Computed values

Q: What does evGW@r²SCAN give for orthorhombic Ge₂N₂O (space group Cmc2₁, No. 36)?
A: The calculated widest gap near the Fermi level is 5.753 eV and the calculated gap between filled and empty levels is 5.753 eV.

Q: What does HSE06 hybrid DFT give for a neutral molybdenum-site vacancy (site 2 of 4) in rhombohedral Mo₄C₃ (space group R3m, No. 160) (supercell size: 28 atoms) (remark: doubtful: the average over energy may be far from the value at the Fermi level itself, and can even change the other way)?
A: The density of states within about 0.4 eV of the Fermi level is 0.337 states/eV per atom.

Q: What does r²SCAN+SOC give for a gallium atom occupying an aluminum lattice site in tetragonal Al₂Ag₆La (space group P4/mmm, No. 123) (1 out of 8)?
A: The density of states within about 0.4 eV of the Fermi level is 0.404 states/eV per atom.

Q: What does optB88-vdW give for the (112̄0) facet of hexagonal Zn₄Rh₂GeSi (space group P6̄m2, No. 187) (6.1 Å thin film)?
A: The work function is 4.91 eV.

Task: estimate the HSE06 hybrid DFT result for Sc4PS4 (space group I4/m).
Answer: density of states within about 0.2 eV of the Fermi level 0.236 states/eV per atom

Q: What does r2SCAN meta-GGA give for a neutral Hf vacancy in HfTi3Zn4 (space group P4/mmm) (32-atom cell) (remark: doubtful: the moment doesn't fit the electron count, so bands are partly filled on this k-mesh)?
A: The net spin moment of the cell is 0.955 μB and the largest spin moment on one atom is 0.662 μB.

Q: What does DFT (PBEsol) give for neutral oxygen at an interstitial site in monoclinic AlAg (space group P2₁/m, No. 11) (supercell size: 32 atoms)?
A: The density of states within about 0.4 eV of the Fermi level is 0.231 states/eV per atom.

Q: What does DFT (PBEsol) give for Ba4SbBiO (space group I4mm)?
A: The elastic constant C13 is 19.82 GPa, the elastic constant C33 is 54.53 GPa, the elastic constant C44 is 15.83 GPa, the Poisson's ratio (Hill average) is 0.263, the longitudinal speed of sound in a polycrystal is 3.170 km/s and the transverse speed of sound in a polycrystal is 1.797 km/s.